the formation of [AuCl2]⁻ from [AuCl(H2O)] and Cl⁻ in water with release of H2O was studied in ωB97M-V/SMD//B3LYP-D4 with 12 explicit outer waters (remark: this method missed its lab check; the method's mean absolute error on like measurements is 1.8 log units), where its log10 K_assoc at T = 25 °C equals 6.1 and its standard Gibbs energy of reaction (ΔrG°) at 25 °C equals -35.1 kJ mol⁻¹.

Within PBE0-D3(BJ)/SMD//B3LYP-D4 with no outer waters, the complexation reaction [Bi(H2O)8]³⁺ + C6H4O2²⁻ = [Bi(C6H4O2)(H2O)3]⁺ + 5 H2O in water (ligand, in any protonation state: catecholate) (remark: the same calculation in ωB97M-V/SMD missed its lab check; the method's mean absolute error on like measurements is 8.8 log units) is found to have a log10 K_assoc at T = 25 °C of 43.2.

the conversion of [Ag(H2O)5]⁺ plus C6H5N3 to [Ag(C6H5N3)(H2O)3]⁺ plus 2 H2O in aqueous medium (ligand, in any protonation state: benzotriazole) was studied in DLPNO-CCSD(T)/CBS//B3LYP-D4 plus ωB97M-V/SMD solvation with no outer waters (remark: the same calculation in ωB97M-V/SMD missed its lab check; the method's mean absolute error on like measurements is 9.5 log units; a structure keeps a stray imaginary mode), where its log10 K_assoc at T = 25 °C equals 0.5.

the aqueous equilibrium [Ce(H2O)9]⁴⁺ + C4H4O6²⁻ ⇌ [Ce(C4H4O6)(H2O)6]²⁺ + 3 H2O (ligand, in any protonation state: L-tartrate) was studied in ωB97M-V/C-PCM//B3LYP-D4 with no outer waters (remark: the same calculation in ωB97M-V/SMD missed its lab check), where its log10 K_assoc at T = 25 °C equals 41.3.

Within ωB97M-V/SMD//B3LYP-D4 with no outer waters, the aqueous complexation reaction [Au(H2O)4]³⁺ + C3H2O4²⁻ = [Au(C3H3O4)(OH)(H2O)2]⁺ + H2O (ligand, in any protonation state: malonate) (remark: this method missed its lab check; the method's mean absolute error on like measurements is 8.1 log units) is found to have a log10 K_assoc at T = 25 °C of 43.2 and a standard Gibbs energy of reaction (ΔrG°) at 25 °C of -246.6 kJ mol⁻¹.

the formation of [TiCl5(H2O)]⁻ from [TiCl4(H2O)2] and Cl⁻ in water with release of H2O was studied in ωB97M-V/SMD//B3LYP-D4 with no outer waters (remark: this method missed its lab check; the method's mean absolute error on like measurements is 8.1 log units), where its log10 K_assoc at T = 25 °C equals 5.7 and its standard Gibbs energy of reaction (ΔrG°) at 25 °C equals -32.3 kJ mol⁻¹.

Within r²SCAN-D4/SMD//B3LYP-D4 with no outer waters, the aqueous equilibrium [Mn(H2O)6]²⁺ + C2H6O7P2²⁻ ⇌ [Mn(C2H6O7P2)(H2O)4] + 2 H2O (ligand, in any protonation state: 1-hydroxyethane-1,1-diphosphonate) (remark: the same calculation in ωB97M-V/SMD missed its lab check; the method's mean absolute error on like measurements is 8.8 log units) is found to have a log10 K_assoc at T = 25 °C of 14.8.

the ligand substitution [Ru(H2O)6]²⁺ + C2H2N3⁻ ⇄ [Ru(C2H2N3)(H2O)5]⁺ + H2O in aqueous medium (ligand, in any protonation state: 1,2,4-triazole) was studied in r²SCAN-D4/SMD//B3LYP-D4 with 12 explicit outer waters (remark: the same calculation in ωB97M-V/SMD missed its lab check; the method's mean absolute error on like measurements is 1.9 log units; a structure keeps a stray imaginary mode), where its log10 K_assoc at T = 25 °C equals 15.4.

Within PBE0-D3(BJ)/SMD//B3LYP-D4 with 12 explicit outer waters, the reaction of [Pb(NH2OH)(H2O)5]²⁺ with NH2OH in water to give [Pb(NH2OH)2(H2O)4]²⁺ and H2O (ligand, in any protonation state: hydroxylamine) (remark: the same calculation in ωB97M-V/SMD missed its lab check; the method's mean absolute error on like measurements is 2.2 log units) is found to have a log10 K_assoc at T = 25 °C of 1.5.

the aqueous equilibrium [Ag(S2O3)(H2O)]⁻ + S2O3²⁻ ⇌ [Ag(S2O3)2]³⁻ + H2O (ligand, in any protonation state: thiosulfate) was studied in ωB97M-V/C-PCM//B3LYP-D4 with no outer waters (remark: the same calculation in ωB97M-V/SMD missed its lab check), where its log10 K_assoc at T = 25 °C equals 10.9.

the ligand substitution reaction [In(C2H3N3)(H2O)5]³⁺ + C2H3N3 → [In(C2H3N3)2(H2O)4]³⁺ + H2O in water (ligand, in any protonation state: 1,2,4-triazole) was studied in ωB97M-V/SMD//B3LYP-D4 with 12 explicit outer waters (remark: this method missed its lab check; the method's mean absolute error on like measurements is 1.8 log units; a structure keeps a stray imaginary mode), where its log10 K_assoc at T = 25 °C equals 1.2 and its standard Gibbs energy of reaction (ΔrG°) at 25 °C equals -6.9 kJ mol⁻¹.

Within PBE0-D3(BJ)/SMD//B3LYP-D4 with 12 explicit outer waters, the reaction [Cu(H2O)4]⁺ + C2H3O2⁻ ⇌ [Cu(C2H3O2)(H2O)] + 3 H2O in aqueous solution (ligand, in any protonation state: acetate) (remark: the same calculation in ωB97M-V/SMD missed its lab check; the method's mean absolute error on like measurements is 2.2 log units) is found to have a log10 K_assoc at T = 25 °C of 2.6.